Calculated properties

Within r²SCAN, full-Heusler Co2TiSi is found to have a ΔE for the lowest-energy site swap of two unlike atoms of 2.72 eV.

Within r2SCAN+rVV10, SrSnAs2 in No. 140 is found to have a ΔE for the lowest-energy site swap of two unlike atoms of 1.97 eV.

Within r2SCAN+rVV10, HgSnAs2 in No. 122 is found to have a ΔE for the lowest-energy site swap of two unlike atoms of 0.66 eV.